First-principles data

Compound, Space group, Functional, Remark, Result
BaPt2As2, "P4/mmm, tetragonal", r2SCAN meta-GGA, the magnetic order is undecided, largest local moment 0.14 μB; magnetization 0.04 T; absolute value of the spin polarization at EF 12 %; E(lowest non-FM order) − E(FM) 2 meV per magnetic atom
"MgO: MgO with 1 B, 1 C and 1 H added, and 1 O removed, in charge state +2, structure 7baf54", -, PBEsol, -, energy relative to the starting structure -0.06 eV
H–Si–Si–Br dimer with O inserted into the dimer bond (+2% applied strain), -, DFT (PBE), -, ΔE(strain + steric) 0.07 eV per dimer; ionization potential 5.21 eV
β-CsBiS2, P21/c, r2SCAN+rVV10, -, crystallographic density Dx 5.07 g cm⁻³; formation energy with respect to competing phases 30 meV/atom; atomization energy per atom 3.27 eV per atom
PuNi2Al, "R-3m, rhombohedral", r2SCAN meta-GGA, -, calculated Eg 0.00 eV
"threefold vacancy beside Sc in HfO2, 4 nm on 3.45 nm of SiO2", -, HSE06 defect levels and relaxation energies in a Poisson and trap-rate device model, -, program/erase window 4.03 V; log₁₀(t_ret/s) 6.76; log10 of the erase time in seconds -1.54
(0001) Cu3ZnTe4 surface, "P-3m1, trigonal", DFT (PBE), -, surface energy per unit area 0.01 J/m²
RbLaO2, "P63/mmc, hexagonal", r2SCAN meta-GGA, -, heat of formation -2.84 eV per atom
double perovskite Nd2MgTiO6, -, r2SCAN meta-GGA, -, bulk elastic modulus 166 GPa
(10-11) AlB2-type ThAl2 surface, -, DFT (PBE), -, surface energy per unit area 1.26 J/m²
(01-15) Bi2MgTiO6 surface, "R3, rhombohedral", r2SCAN meta-GGA, -, surface energy per unit area 0.93 J/m²
YScS3, Pnma, HSE06 hybrid DFT, -, calculated Eg 2.76 eV